First-principles data

1. hydroxylated m-HfO2(001) at a bridging OH coverage of 7.6 nm⁻², Hf atom (in ClHf; bonded to Cl, and to 4 O of the surface) of the adsorbed product of the step O-H* + (O)2HfCl2* → (O)3HfCl* + HCl (earlier: HfCl4 binds at O-H and loses Cl as HCl, then the grafted group loses Cl as HCl to another O-H), adsorption density 0.95 nm⁻²: r2SCAN ΔSCF on r2SCAN+rVV10 geometries (remark: not checked against measurements; the product may have lower forms; less sure for a transition metal in a compound) Hf 4f7/2 core-level shift with respect to Hf bound to 4 Cl atoms in gaseous HfCl4 -3.22 eV, Hf 4f7/2 BE shift, initial-state part (reference: Hf bonded to 4 Cl in gas-phase HfCl4) -2.18 eV, screening contribution to the Hf 4f7/2 binding energy shift with respect to Hf bound to 4 Cl atoms in gaseous HfCl4 -1.04 eV